DFT results

| formula | space group | case | method | remark | result |
|---|---|---|---|---|---|
| Ruddlesden–Popper Sr3Ti2O7 | - | gold substitutional on titanium (Au_Ti), substitution level 1/8 | r2SCAN+D3(BJ) | doubtful | total spin moment m_s of the cell 0.111 μB; maximum local spin moment 0.053 μB |
| beta-gallium oxide | C2/m | iron substitutional on gallium (Fe_Ga) (6-fold site), substitution level 1/16 | r2SCAN+rVV10 | - | total spin moment m_s of the cell 5 μB; maximum local spin moment 4.047 μB |
| BeZn3Te4 | P3m1 | B substituting for Be, 1 in 4 | DFT-r2SCAN | doubtful: the moment doesn't fit the electron count, so bands are partly filled on this k-mesh | total spin moment m_s of the cell 0.556 μB; maximum local spin moment 0.163 μB |
| β-MgMoO4 | C2/m | Sn substituting for Mo (site 2 of 2), 1 in 4 | LAK | - | total spin moment m_s of the cell 2 μB; maximum local spin moment 0.635 μB |
| hexagonal Li2Co3NbO8 | P63mc | vanadium substitutional on cobalt, substitution level 1/6 | DFT-PBEsol | - | total spin moment m_s of the cell 1.999 μB; maximum local spin moment 1.035 μB |
| orthorhombic ScNbPt2Sn2 | Pmn21 | neutral interstitial scandium (Sc_i), 24-atom supercell | MS1 | - | total spin moment m_s of the cell 2.988 μB; maximum local spin moment 1.247 μB |
| monoclinic monocalcium aluminate | P21/m | rhenium substitutional on aluminum (Re_Al) (site 1 of 2), substitution level 1/8 | rev-vdW-DF2 | - | total spin moment m_s of the cell 2.001 μB; maximum local spin moment 1.582 μB |
| rhombohedral In4P3Sb | R3m | neutral missing phosphorus atom (v_P) (site 3 of 3), 32-atom supercell | optB88-vdW | doubtful: the moment doesn't fit the electron count, so bands are partly filled on this k-mesh | total spin moment m_s of the cell 0.525 μB; maximum local spin moment 0.102 μB |
| tetragonal Fr2MgH4 | I4/mmm | neutral missing hydrogen atom (v_H) (6-fold site), 35-atom supercell | DFT-r2SCAN | - | total spin moment m_s of the cell 1 μB; maximum local spin moment 0.019 μB |
| orthorhombic Mg2SnSiN4 | P2221 | neutral missing nitrogen atom (v_N) (next to 1 Si), 32-atom supercell | DFT-r2SCAN | - | total spin moment m_s of the cell 1 μB; maximum local spin moment 0.102 μB |
| monoclinic Na2Li2RuO4 | C2/m | mercury substitutional on lithium (Hg_Li), substitution level 1/6 | r2SCAN+rVV10 | not the ground state | total spin moment m_s of the cell 7 μB; maximum local spin moment 1.392 μB |
| thortveitite-type indium disilicate | - | niobium substitutional on silicon (Nb_Si), 25% Nb doping | DFT-PBEsol | doubtful | total spin moment m_s of the cell 0.361 μB |